Simulation summary

Q: What does DFT-LDA give for Ce2ZrS6 [P-3m1]?
A: The volume per atom is 21 Å^3/atom.

Q: What does MEAM (force field) give for trigonal NiPt [No. 156] (under biaxial strain of +1.6% in the (11-20) plane)?
A: The volume per atom is 13 Å^3/atom.